Relaxed structures from a DFT study of interstitial H near the interface of amorphous ZrO2 on amorphous Al2O3

They can include metastable forms and reference structures, such as a clean host or a free molecule. Learned potentials proposed many of the starting structures, and made any amorphous part.

A periodic cell (Al52HO158Zr40, charge +1), relaxed in r2SCAN:
251
Lattice="11 0 0 0 11 0 0 0 23.5601" pbc="T T T"
O 0.734 4.528 0.149
Zr 0.038 6.556 0.233
Zr 1.161 9.501 0.301
Zr 4.66 2.281 0.443
O 6.935 7.315 0.402
O 2.384 0.157 0.532
O 3.864 5.38 0.514
O 9.618 3.135 0.55
Zr 8.138 1.823 0.784
O 8.794 10.904 0.921
Zr 7.967 8.963 1.038
O 9.858 8.128 1.061
Zr 4.458 10.05 1.091
O 4.351 7.776 1.44
O 1.407 7.67 1.462
O 0.88 1.945 1.638
O 7.446 5.06 1.55
O 6.312 9.93 1.799
Zr 5.401 5.782 1.929
O 4.36 1.053 1.99
O 5.041 3.647 2.026
O 10.209 5.746 2.118
Zr 0.034 3.8 2.192
O 0.607 9.983 2.26
O 7 1.538 2.524
O 3.223 9.841 2.703
Zr 2.046 0.62 2.77
Zr 10.645 8.234 2.962
O 1.682 4.345 3.051
O 8.487 9.098 3.092
O 6.697 6.748 3.338
Zr 2.968 7.891 3.282
Zr 8.365 5.373 3.359
O 3.96 6.118 3.398
Zr 5.224 2.338 3.593
O 9.551 3.631 3.641
Zr 7.351 10.785 3.638
O 1.176 7.129 3.973
O 3.319 1.58 4.117
O 9.085 0.773 4.171
O 6.979 3.927 4.178
O 9.405 7.029 4.318
O 0.986 0.77 4.479
O 5.982 9.523 4.476
Zr 2.747 4.885 4.634
O 4.467 3.839 4.734
Zr 7.471 7.944 4.878
O 10.893 9.069 4.893
Zr 8.385 2.539 5.03
O 6.534 1.388 5.077
O 3.402 8.353 5.173
Zr 10.384 10.888 5.534
O 1.774 3.361 5.634
O 8.389 9.741 5.631
O 7.548 5.995 5.681
Zr 0.095 7.168 5.825
Zr 2.368 1.395 6.003
Zr 5.886 4.728 6.005
O 1.683 5.874 6.119
Zr 4.764 9.41 6.199
O 4.193 0.393 6.296
O 10.043 1.992 6.3
O 10.218 5.384 6.408
O 4.197 5.868 6.464
O 6.479 8.272 6.646
O 7.743 3.522 6.698
O 1.322 10.857 6.784
O 4.915 3.22 7.205
Zr 0.714 4.128 7.22
O 1.046 8.044 7.401
Zr 5.758 1.361 7.522
Zr 8.48 5.35 7.586
Zr 7.852 9.569 7.638
O 9.932 10.442 7.565
O 7.779 0.788 7.66
Zr 2.891 6.868 7.681
O 8.995 7.542 7.825
O 1.594 2.344 7.917
O 6.426 5.304 7.989
O 3.717 8.726 7.982
O 5.836 10.289 7.974
Zr 9.522 1.617 8.279
O 9.996 3.758 8.428
Zr 0.74 9.849 8.445
O 1.556 5.435 8.529
O 3.982 0.984 8.88
Zr 5.095 4.206 9.042
O 6.172 2.401 9.273
O 4.098 6.057 9.426
O 0.002 0.745 9.52
O 8.597 5.603 9.613
O 8.445 9.489 9.618
Zr 4.301 10.035 9.567
Zr 2.236 1.771 9.792
O 3.215 3.643 9.777
O 2.182 10.422 9.832
Zr 9.418 7.514 9.947
O 0.064 8.712 10.044
O 8.932 2.192 10.142
O 5.799 8.502 10.173
O 2.285 7.409 10.28
Zr 2.119 5.342 10.497
Zr 9.6 4.081 10.644
O 0.814 3.723 10.653
O 5.779 10.971 10.731
O 5.593 4.065 11.091
O 10.636 6.092 11.111
Zr 4.493 7.268 11.088
Zr 5.614 1.911 11.171
Zr 7.261 9.676 11.239
Zr 10.167 0.851 11.474
O 3.684 1.621 11.459
O 3.675 9.11 11.47
O 8.403 7.88 11.621
Zr 1.556 8.951 11.573
O 1.273 1.436 11.772
O 8.182 0.402 11.981
O 8.241 4.481 12.189
O 3.24 5.918 12.202
O 6.155 6.567 12.246
O 10.17 2.734 12.291
Al 6.511 4.835 12.324
O 10.934 10.102 12.31
Al 0.877 3.18 12.379
Al 2.723 1.222 12.923
Al 10.766 6.3 12.884
O 6.461 2.147 12.993
O 1.138 7.469 13.035
Al 7.533 7.373 13.139
O 0.677 4.798 13.222
O 6.951 9.126 13.21
O 2.108 10.463 13.426
O 2.224 2.913 13.549
Al 8.109 1.36 13.564
O 9.096 6.358 13.72
O 4.254 0.634 13.803
Al 2.732 6.595 13.803
O 9.812 0.742 13.88
O 6.604 4.603 14.09
O 3.567 8.184 14.141
Al 0.31 10.668 14.074
Al 8.4 4.564 14.16
Al 5.611 1.522 14.424
Al 3.589 10.016 14.435
O 8.652 2.835 14.493
O 4.366 5.825 14.655
O 7.017 0.476 14.767
Al 1.523 4.104 14.84
O 6.759 7.319 14.913
Al 6.848 9.701 14.878
O 0.87 1.204 15.061
Al 10.237 2.129 15.091
Al 4.902 7.496 15.167
Al 5.365 4.569 15.329
O 1.937 5.847 15.264
O 10.817 9.652 15.439
O 10.841 3.837 15.508
O 5.172 9.504 15.475
O 5.206 2.746 15.648
O 8.226 9.177 15.855
O 8.436 5.209 15.974
Al 8.219 7.295 16.049
O 3.107 10.851 15.966
Al 2.178 1.362 16.217
O 2.387 3.21 16.172
O 9.984 7.076 16.409
O 9.684 1.226 16.511
Al 10.255 5.189 16.629
Al 9.32 10.429 16.573
Al 0.036 8.463 16.729
O 4.268 7.306 16.823
Al 2.279 6.269 16.997
O 5.823 4.878 17.065
Al 4.316 10.29 17.197
Al 5.518 2.358 17.416
O 1.61 7.923 17.369
Al 7.609 4.688 17.497
O 7.255 2.858 17.583
O 0.725 5.501 17.579
O 7.338 7.114 17.615
O 5.353 0.661 17.71
Al 8.568 1.698 17.746
O 7.999 0.043 17.789
O 2.448 1.556 17.934
Al 5.597 7.583 17.937
O 10.323 9.701 17.869
Al 2.489 3.406 17.962
O 9.577 4.367 18.123
O 3.165 5.172 18.103
O 5.46 9.283 18.172
O 2.935 10.069 18.413
O 4.369 3.143 18.602
Al 4.871 4.971 18.631
Al 6.731 10.352 18.763
Al 2.088 8.656 18.904
O 1.154 3.545 19.189
O 7.597 5.147 19.238
O 9.217 2.019 19.325
Al 0.119 5.046 19.253
O 5.294 6.591 19.321
Al 2.632 0.511 19.417
Al 8.022 6.985 19.361
O 7.619 8.922 19.506
Al 10.627 10.365 19.504
O 9.739 6.905 19.649
Al 8.767 3.816 19.743
O 0.827 0.612 19.764
O 0.663 8.986 19.897
O 3.012 7.901 20.185
O 1.066 6.213 20.279
O 6.65 0.318 20.36
Al 0.951 2.282 20.41
O 5.258 4.465 20.429
O 2.728 1.949 20.504
Al 3.89 3.252 20.57
Al 8.26 1.235 20.662
Al 10.978 7.564 20.669
O 3.866 10.577 20.747
O 9.408 10.748 20.694
O 7.63 2.962 20.808
O 10.164 4.23 20.762
Al 2.657 6.298 21.043
Al 5.787 6.105 21.066
O 7.308 7.048 21.066
Al 7.414 8.797 21.211
Al 5.199 0.513 21.431
O 2.91 4.527 21.38
Al 3.94 8.867 21.359
O 4.988 2.303 21.617
Al 6.353 3.499 21.79
O 4.367 6.922 21.894
O 5.725 9.066 21.889
O 0.454 2.454 22.115
O 8.489 1.23 22.412
O 0.115 8.088 22.379
O 6.483 5.113 22.458
Al 10.337 3.88 22.57
H 5.851 8.412 22.617
O 8.368 9.299 22.558
Al 9.424 10.746 22.571
O 2.027 6.405 22.773
O 9.414 5.549 22.95
O 3.172 8.903 23.042
O 0.128 10.996 23.01
O 5.126 0.346 23.189
Al 2.498 4.555 23.161
Al 1.286 1.536 23.469
O 2.781 2.79 23.47
O 6.579 2.763 23.462
Al 7.736 5.797 23.476
Al 3.513 7.097 23.542

A periodic cell (Al52HO158Zr40, charge -1), relaxed in r2SCAN:
251
Lattice="11 0 0 0 11 0 0 0 23.5601" pbc="T T T"
Al 7.735 5.618 0.002
O 0.729 4.534 0.129
H 5.952 9.053 0.053
Zr 10.985 6.561 0.233
Zr 1.211 9.51 0.258
Zr 4.628 2.219 0.378
O 2.395 0.178 0.486
O 9.631 3.057 0.54
O 3.898 5.377 0.493
O 6.932 7.037 0.672
Zr 8.121 1.767 0.81
O 8.734 10.838 0.938
Zr 7.716 8.917 1.019
Zr 4.576 9.996 1.04
O 9.688 8.017 1.074
O 1.288 7.702 1.442
O 4.31 7.732 1.487
O 0.903 1.922 1.623
O 7.473 4.83 1.615
Zr 5.432 5.752 1.915
O 4.368 1.048 1.972
O 5.025 3.618 2.014
O 6.301 10.037 2.048
O 10.182 5.652 2.1
Zr 0.035 3.754 2.175
O 0.575 10.017 2.211
O 7.069 1.557 2.623
Zr 2.101 0.592 2.732
O 3.197 9.801 2.66
Zr 10.578 8.312 2.886
O 1.689 4.31 3.033
O 8.434 9.054 3.11
Zr 8.399 5.321 3.348
Zr 2.96 7.881 3.274
O 3.952 6.097 3.399
O 6.697 6.647 3.409
Zr 5.252 2.324 3.545
O 9.587 3.591 3.672
Zr 7.366 10.746 3.72
O 1.141 7.151 3.908
O 3.353 1.556 4.109
O 9.127 0.753 4.202
O 7.005 3.893 4.224
O 9.414 7.01 4.306
O 1.035 0.734 4.471
O 5.981 9.453 4.541
Zr 2.781 4.84 4.59
O 4.501 3.81 4.73
Zr 7.479 7.893 4.893
O 10.882 9.076 4.876
Zr 8.396 2.509 5.038
O 6.542 1.359 5.158
O 3.391 8.31 5.202
Zr 10.427 10.882 5.537
O 1.792 3.331 5.625
O 8.386 9.722 5.649
O 7.58 5.97 5.74
Zr 0.117 7.157 5.733
Zr 2.4 1.376 5.979
Zr 5.917 4.693 6.003
O 1.705 5.854 6.054
Zr 4.774 9.373 6.212
O 4.209 0.36 6.299
O 10.084 2 6.312
O 10.236 5.402 6.421
O 4.228 5.84 6.468
O 7.769 3.489 6.728
O 6.492 8.235 6.689
O 1.353 10.852 6.797
O 4.921 3.195 7.197
Zr 0.724 4.118 7.186
O 1.046 8.024 7.36
Zr 5.794 1.342 7.478
Zr 8.497 5.33 7.598
Zr 2.901 6.852 7.619
Zr 7.865 9.537 7.647
O 9.961 10.421 7.566
O 7.81 0.769 7.671
O 1.599 2.347 7.921
O 8.966 7.555 7.874
O 6.441 5.271 8.007
O 3.716 8.702 8.002
O 5.848 10.283 7.982
Zr 9.545 1.609 8.273
O 10.016 3.764 8.429
Zr 0.758 9.81 8.425
O 1.588 5.424 8.491
O 3.974 0.973 8.873
Zr 5.092 4.186 9.026
O 6.171 2.381 9.264
O 4.097 6.049 9.418
O 0.015 0.74 9.521
O 8.602 5.604 9.625
O 8.463 9.516 9.642
Zr 4.306 10.037 9.561
Zr 2.241 1.755 9.776
O 3.217 3.632 9.785
O 2.184 10.406 9.834
Zr 9.416 7.521 9.96
O 0.071 8.707 10.044
O 8.946 2.195 10.132
O 5.812 8.503 10.17
O 2.282 7.407 10.295
Zr 2.133 5.347 10.473
Zr 9.617 4.086 10.632
O 0.815 3.745 10.652
O 5.768 10.967 10.747
O 5.608 4.07 11.075
O 10.643 6.102 11.107
Zr 4.497 7.265 11.071
Zr 5.621 1.913 11.168
Zr 7.263 9.686 11.242
Zr 10.166 0.859 11.464
O 3.694 1.614 11.463
O 3.684 9.105 11.467
O 8.401 7.89 11.633
Zr 1.561 8.959 11.57
O 1.274 1.45 11.763
O 8.171 0.429 11.972
O 8.256 4.484 12.169
O 3.245 5.917 12.201
O 6.162 6.583 12.228
O 10.175 2.739 12.282
Al 6.533 4.852 12.293
O 10.922 10.109 12.305
Al 0.879 3.193 12.372
Al 2.721 1.24 12.923
Al 10.775 6.306 12.878
O 6.443 2.163 12.998
O 1.14 7.476 13.036
O 0.668 4.801 13.227
Al 7.529 7.385 13.152
O 6.957 9.142 13.217
O 2.1 10.478 13.393
O 2.223 2.928 13.54
Al 8.097 1.386 13.554
O 9.106 6.362 13.704
Al 2.747 6.605 13.806
O 4.222 0.669 13.855
O 9.799 0.757 13.874
Al 8.412 4.593 14.148
O 6.627 4.666 14.058
O 3.543 8.206 14.143
Al 0.301 10.687 14.063
Al 3.559 10.026 14.434
Al 5.596 1.553 14.455
O 8.651 2.862 14.477
O 4.375 5.892 14.659
O 7.017 0.506 14.756
Al 1.524 4.099 14.845
O 6.763 7.333 14.922
Al 6.846 9.739 14.879
O 0.857 1.219 15.05
Al 10.226 2.146 15.091
Al 4.9 7.562 15.183
Al 5.401 4.654 15.307
O 1.942 5.845 15.261
O 5.166 9.516 15.439
O 10.81 9.672 15.431
O 10.834 3.853 15.509
O 5.206 2.87 15.568
O 8.224 9.198 15.843
O 8.426 5.239 15.967
O 3.006 10.766 15.962
Al 8.204 7.325 16.075
Al 2.167 1.332 16.225
O 2.377 3.191 16.167
O 9.973 7.109 16.398
O 9.652 1.246 16.503
Al 10.235 5.207 16.622
Al 9.323 10.446 16.561
Al 0.036 8.488 16.727
O 4.302 7.388 16.846
Al 2.236 6.278 17
O 5.839 4.916 17.06
Al 4.318 10.31 17.17
O 5.237 0.769 17.344
Al 5.485 2.439 17.33
O 1.613 7.952 17.36
Al 7.625 4.691 17.507
O 7.234 2.873 17.551
O 0.685 5.56 17.574
Al 8.517 1.69 17.743
O 7.353 7.155 17.655
O 7.997 0.019 17.771
O 2.407 1.546 17.935
O 10.325 9.725 17.864
Al 2.49 3.389 17.964
Al 5.611 7.639 17.981
O 9.545 4.376 18.094
O 3.153 5.189 18.064
O 5.551 9.371 18.165
O 2.973 10.09 18.423
O 4.356 3.168 18.558
Al 4.856 4.991 18.615
Al 2.099 8.689 18.899
Al 6.907 10.24 18.872
O 1.107 3.585 19.12
O 9.188 2.037 19.306
Al 0.106 5.108 19.257
O 7.605 5.146 19.251
O 5.285 6.593 19.324
Al 8.046 6.972 19.417
Al 2.606 0.538 19.458
Al 10.615 10.384 19.519
O 7.762 8.864 19.602
Al 8.79 3.829 19.749
O 9.78 6.813 19.654
O 0.792 0.649 19.759
O 0.65 8.994 19.881
O 6.681 0.482 20.184
O 3.013 7.93 20.178
O 1.099 6.235 20.285
O 2.669 2.059 20.447
Al 0.9 2.344 20.37
O 5.287 4.439 20.407
Al 3.912 3.247 20.588
Al 8.272 1.258 20.681
O 10.217 4.216 20.741
Al 10.99 7.567 20.666
O 9.407 10.767 20.714
O 3.635 10.709 20.794
O 7.745 3.014 20.921
Al 5.776 6.066 21.094
Al 2.686 6.339 21.059
O 7.27 7.005 21.101
Al 7.24 8.738 21.291
Al 3.948 8.946 21.313
O 5.641 9.426 21.311
Al 5.253 0.304 21.361
O 2.952 4.566 21.377
O 5.009 2.234 21.576
Al 6.358 3.436 21.804
O 4.407 6.954 21.875
O 0.425 2.431 22.099
O 8.392 1.138 22.438
O 0.078 8.082 22.373
O 6.456 5.052 22.49
Al 10.334 3.856 22.57
O 8.289 9.229 22.572
Al 9.359 10.669 22.609
O 2.055 6.435 22.793
O 9.386 5.468 22.947
O 3.2 8.898 23.017
O 0.088 10.957 23.014
O 5.15 0.33 23.162
Al 2.506 4.583 23.154
Al 1.274 1.527 23.442
O 2.762 2.805 23.432
O 6.56 2.716 23.489
Al 3.598 7.11 23.507

A periodic cell (Al52HO158Zr40, charge +1), relaxed in r2SCAN:
251
Lattice="11 0 0 0 11 0 0 0 23.5601" pbc="T T T"
O 0.728 4.512 0.148
Al 3.324 7.147 0.075
Zr 0.058 6.567 0.181
Zr 1.154 9.48 0.347
Zr 4.653 2.247 0.396
O 9.607 3.062 0.451
O 3.766 5.418 0.548
O 7.139 7.251 0.546
O 2.377 0.164 0.564
Zr 8.131 1.855 0.948
O 8.856 10.959 0.91
O 10.113 8.293 1.064
Zr 8.06 8.931 1.071
Zr 4.545 9.993 1.055
O 1.713 7.567 1.267
O 4.441 7.79 1.409
O 0.877 1.942 1.648
O 7.46 4.953 1.589
O 6.419 9.943 1.793
Zr 5.367 5.785 1.881
O 4.434 1.054 1.967
O 5.021 3.644 1.985
O 10.228 5.851 2.121
Zr 0.055 3.811 2.15
O 0.806 9.817 2.382
O 7.074 1.573 2.653
O 3.384 9.873 2.704
Zr 2.101 0.588 2.757
O 1.634 4.333 3.088
Zr 10.653 8.078 3.07
O 8.522 9.022 3.111
Zr 2.983 7.933 3.246
Zr 8.319 5.325 3.389
O 3.949 6.141 3.365
O 6.674 6.689 3.369
O 9.496 3.563 3.521
Zr 5.206 2.379 3.574
Zr 7.353 10.723 3.69
O 1.248 7.082 3.907
O 3.336 1.571 4.099
O 9.107 0.72 4.152
O 6.943 3.887 4.204
O 9.376 6.965 4.38
O 1.006 0.745 4.464
O 5.978 9.447 4.476
Zr 2.688 5.004 4.641
O 4.417 3.889 4.682
Zr 7.45 7.888 4.902
Zr 8.371 2.48 4.991
O 10.861 8.964 4.985
O 6.521 1.332 5.122
O 3.395 8.369 5.17
Zr 10.42 10.852 5.514
O 1.837 3.393 5.646
O 8.362 9.749 5.592
O 7.522 5.939 5.693
Zr 2.367 1.399 5.979
Zr 5.824 4.718 5.992
Zr 10.887 7.143 6.077
O 1.586 5.916 6.169
Zr 4.741 9.399 6.2
O 4.164 0.38 6.285
O 10.023 1.947 6.268
O 10.182 5.16 6.274
O 4.141 5.879 6.441
O 7.704 3.43 6.69
O 6.514 8.27 6.688
O 1.307 10.863 6.776
O 4.859 3.226 7.185
Zr 0.733 4.112 7.21
Zr 5.745 1.391 7.481
Zr 8.491 5.22 7.535
O 1.089 8.081 7.46
O 9.351 7.332 7.612
Zr 7.809 9.684 7.59
O 9.918 10.438 7.552
O 7.774 0.795 7.685
Zr 2.855 6.885 7.701
O 1.566 2.314 7.908
O 5.822 10.326 7.946
O 6.421 5.274 7.967
O 3.747 8.723 7.993
Zr 9.547 1.611 8.263
O 9.996 3.729 8.416
O 1.525 5.436 8.55
Zr 0.744 9.873 8.458
O 3.989 0.999 8.87
Zr 5.084 4.211 9.039
O 6.172 2.417 9.241
O 4.093 6.057 9.425
O 10.992 0.729 9.521
O 8.399 9.292 9.5
O 8.602 5.59 9.559
Zr 4.31 10.049 9.569
Zr 2.244 1.779 9.787
O 3.205 3.643 9.778
O 2.192 10.434 9.826
Zr 9.467 7.451 9.917
O 0.057 8.719 10.048
O 8.933 2.176 10.131
O 5.794 8.506 10.171
O 2.283 7.408 10.279
Zr 2.106 5.342 10.511
O 0.812 3.705 10.636
Zr 9.6 4.058 10.63
O 5.835 10.965 10.691
Zr 5.631 1.901 11.143
O 5.592 4.06 11.078
O 10.659 6.072 11.09
Zr 4.492 7.268 11.084
Zr 7.29 9.626 11.203
O 3.707 1.592 11.447
Zr 10.182 0.85 11.481
O 3.678 9.118 11.459
O 8.464 7.852 11.602
Zr 1.56 8.955 11.581
O 1.289 1.435 11.758
O 8.207 0.358 11.946
O 8.249 4.472 12.147
O 3.258 5.918 12.199
O 6.182 6.573 12.215
O 10.179 2.736 12.282
Al 6.525 4.839 12.294
O 10.94 10.1 12.311
Al 0.889 3.174 12.369
Al 2.739 1.219 12.917
Al 10.784 6.289 12.87
O 6.472 2.128 12.964
O 1.144 7.465 13.019
Al 7.566 7.356 13.13
O 0.712 4.798 13.191
O 6.982 9.11 13.176
O 2.111 10.465 13.404
Al 8.111 1.347 13.538
O 2.233 2.903 13.537
O 9.123 6.326 13.691
O 4.252 0.637 13.818
Al 2.759 6.592 13.803
O 9.82 0.746 13.855
O 6.629 4.631 14.056
O 3.564 8.19 14.127
Al 0.318 10.671 14.078
Al 8.416 4.566 14.151
Al 5.617 1.53 14.42
Al 3.583 10.012 14.427
O 8.65 2.832 14.467
O 4.392 5.866 14.649
O 7.025 0.469 14.733
Al 1.541 4.094 14.837
O 6.78 7.328 14.912
Al 6.859 9.695 14.853
O 0.863 1.203 15.065
Al 10.234 2.133 15.079
O 1.96 5.839 15.249
Al 4.911 7.535 15.175
Al 5.4 4.617 15.308
O 5.182 9.487 15.444
O 10.816 9.658 15.445
O 10.838 3.848 15.471
O 5.205 2.817 15.573
O 8.23 9.183 15.845
O 3.055 10.79 15.95
O 8.436 5.223 15.965
Al 8.203 7.317 16.092
Al 2.183 1.334 16.223
O 2.39 3.189 16.162
O 9.973 7.096 16.416
O 9.648 1.225 16.483
Al 10.256 5.202 16.606
Al 9.334 10.425 16.56
Al 0.041 8.472 16.744
O 4.272 7.344 16.835
Al 2.293 6.276 16.99
O 5.846 4.913 17.055
Al 4.322 10.291 17.175
Al 5.488 2.39 17.334
O 1.613 7.93 17.373
O 5.293 0.712 17.456
O 7.226 2.861 17.503
Al 7.633 4.668 17.491
O 0.734 5.511 17.531
Al 8.493 1.675 17.691
O 7.334 7.155 17.671
O 8.007 10.998 17.784
O 2.468 1.549 17.932
O 10.325 9.722 17.881
Al 2.516 3.393 17.953
Al 5.576 7.593 17.983
O 9.588 4.38 18.098
O 3.191 5.164 18.069
O 5.51 9.315 18.187
O 2.958 10.078 18.4
O 4.406 3.152 18.596
Al 4.897 4.962 18.628
Al 6.856 10.235 18.832
Al 2.099 8.678 18.904
O 1.159 3.555 19.137
Al 0.15 5.064 19.205
O 7.609 5.109 19.238
O 9.096 2.062 19.268
Al 2.639 0.513 19.439
O 5.272 6.567 19.355
Al 8.019 6.962 19.423
Al 10.633 10.407 19.52
O 0.823 0.658 19.744
O 9.745 6.854 19.657
O 7.708 8.889 19.654
Al 8.818 3.84 19.752
O 0.655 9.013 19.892
O 6.63 0.443 20.19
O 1.121 6.242 20.18
O 3.033 7.924 20.168
Al 0.984 2.325 20.39
O 2.739 2.002 20.476
O 5.365 4.415 20.458
Al 8.204 1.264 20.609
Al 3.975 3.212 20.576
Al 0.003 7.552 20.623
O 10.251 4.244 20.722
O 3.681 10.633 20.773
O 9.453 10.914 20.757
Al 2.696 6.312 20.999
O 7.876 3.02 21.071
O 7.252 6.97 21.121
Al 5.717 6.08 21.159
O 2.993 4.532 21.34
Al 7.249 8.702 21.343
Al 5.215 0.285 21.379
Al 3.957 8.873 21.372
O 5.066 2.226 21.614
O 5.658 9.377 21.614
Al 6.4 3.472 21.84
O 4.333 6.96 21.935
O 0.444 2.438 22.096
O 0.089 8.064 22.333
O 8.012 0.922 22.446
Al 10.345 3.878 22.526
O 6.405 5.085 22.587
O 8.363 9.251 22.572
Al 9.421 10.685 22.59
H 7.194 0.451 22.694
O 1.969 6.351 22.666
O 9.426 5.512 22.945
O 3.142 8.938 23.047
O 0.111 10.991 23.034
Al 2.499 4.557 23.11
O 5.24 0.334 23.191
O 2.773 2.784 23.434
Al 1.279 1.53 23.468
O 6.61 2.733 23.538
Al 7.763 5.709 23.529
